{"formula": "Mo(110)-(2×1) with 0.5 ML of O in threefold hollow sites", "case": "surface Mo atom (bonded to 2 O, H and 10 Mo; 1.1 Å below the adsorbate-free surface's top heavy atom) beside reacted HBr (split into Br (on Mo) and H (on Mo)), surface coverage 0.89 nm⁻²", "xc": "PBEsol ΔSCF on r2SCAN+rVV10 geometries", "remark": "other products may be lower", "binding energy of the Mo 3d5/2 photoemission line (zero at the Fermi level, calibrated using one measured line) [eV]": 228.27, "binding energy offset of the molybdenum 3d5/2 photoemission peak from the substrate's own peak [eV]": 0.37}